Formula; Space group; observed; Theory; ΔEf [eV/atom]
PbGd₂Se₄; Fd-3m, No. 227; -; r2SCAN meta-GGA; -1.7
YCuW₂O₈; P-1, No. 2; -; r2SCAN meta-GGA; -2.5
otavite (CdCO₃); -; formation enthalpy = -750.6 kJ/mol (otavite, 298 K); r2SCANh; -1.5
Li₂Mn₃V₂Cl₁₂; P312, No. 149; -; DFT (PBE); -1.2
Pb₂NiTeO₆; C2/m, No. 12; -; r2SCAN meta-GGA; -1.2
K2Ni2PtO6; R3; -; r2SCAN meta-GGA; -1.2
GaRuO4; P21/c; -; r2SCAN meta-GGA; -1.5
AuI2Br; C2/m; -; r2SCAN+rVV10; 0.0